Simulation summary

* MoTi3 (Imma): EAM (force field) (remark: doubtful: it relaxed to a cell whose proportions differ from the given one's by over 8%) shear modulus (Hill average) 52.30 GPa, Young's modulus (Hill average) 139.1 GPa, Poisson's ratio (Hill average) 0.330, longitudinal speed of sound in a polycrystal 5.947 km/s, transverse speed of sound in a polycrystal 2.997 km/s, elastic Debye temperature 388.5 K [experiment: Ti0.75Mo0.25 (alloy, bcc (β), Im-3m): Debye temperature = 320 K (calorimetric, low-temperature specific heat)]
* AlGa3S6 (P1): PBEsol shear modulus (Hill average) 24.38 GPa, Young's modulus (Hill average) 59.14 GPa, highest zone-centre vibration of the computed cell 485.9 cm⁻¹, energy of mixing from Ga2S3 and Al2S3 in the Cc structure 2.046 meV/atom, Poisson's ratio (Hill average) 0.213, longitudinal speed of sound in a polycrystal 4.478 km/s
* BiAuO4 (I-4): MACE-MPA-0 (machine-learned potential) (remark: doubtful: it relaxed to a cell whose proportions differ from the given one's by over 8%) shear modulus (Hill average) 10.27 GPa, Young's modulus (Hill average) 27.45 GPa, elastic constant C11 64.42 GPa, elastic constant C12 0.21 GPa, elastic constant C13 14.88 GPa, elastic constant C33 63.84 GPa
* ordered RhBiSe0.75S0.25 (R3): PET-OMat-S+D3(BJ) (machine-learned potential) shear modulus (Hill average) 55.19 GPa, Young's modulus (Hill average) 142.9 GPa, highest zone-centre vibration of the computed cell 284.8 cm⁻¹, energy of mixing from RhBiSe and RhBiS in the P213 structure 6.909 meV/atom, Poisson's ratio (Hill average) 0.295, longitudinal speed of sound in a polycrystal 4.304 km/s
* InZn3AgO5 (P1): MACE-MPA-0 (machine-learned potential) shear modulus (Hill average) 26.93 GPa, Young's modulus (Hill average) 74.37 GPa, Poisson's ratio (Hill average) 0.381, longitudinal speed of sound in a polycrystal 4.868 km/s, transverse speed of sound in a polycrystal 2.135 km/s, elastic Debye temperature 297.6 K
* InGa4P5 (I-4m2): PET-OMat-S+D3(BJ) (machine-learned potential) shear modulus (Hill average) 43.47 GPa, Young's modulus (Hill average) 109.7 GPa, elastic constant C11 143.4 GPa, elastic constant C12 28.68 GPa, elastic constant C13 57.70 GPa, elastic constant C33 117.8 GPa
* TiRu2Si (Fm-3m): r2SCAN shear modulus (Hill average) 148.1 GPa, Young's modulus (Hill average) 374.8 GPa, elastic constant C11 499.2 GPa, elastic constant C12 150.5 GPa, elastic constant C44 132.7 GPa, Poisson's ratio (Hill average) 0.266
* Sb2O2S (P2_1/m): MACE-MPA-0+D3(BJ) (machine-learned potential) shear modulus (Hill average) 14.08 GPa, Young's modulus (Hill average) 36.98 GPa, Poisson's ratio (Hill average) 0.313